Simulation summary

Q: What does r2SCAN meta-GGA give for tetragonal MgInSn6 in No. 123?
A: The elastic tensor component C11 is 55.3 GPa, the elastic tensor component C12 is 49.6 GPa, the elastic tensor component C13 is 46.3 GPa, the elastic tensor component C33 is 52.5 GPa, the elastic tensor component C44 is 5.1 GPa and the elastic tensor component C66 is 22.9 GPa.

Task: estimate the r2SCAN meta-GGA result for tetragonal Ti6FeCo in No. 139.
Answer: absorption cross section per unit volume of a small sphere in water from 400 to 700 nm 12 μm²/μm³ and absorption cross section per unit volume of a small sphere in water from 700 to 1350 nm 5.0 μm²/μm³